At the GGA-PBEsol level, the (110) surface of tetragonal TiNi2Cu intermetallic (P4/mmm) (film thickness 4.3 Å) shows a γ_surf of 1.89 J/m^2.
According to SevenNet-l3i5 (machine-learned potential), a neutral In vacancy (V(In)) (site 5 of 5) in triclinic In5AlPSb5 (P1) (36-atom supercell, referenced to the pure elements) has an E_form of 0.88 eV.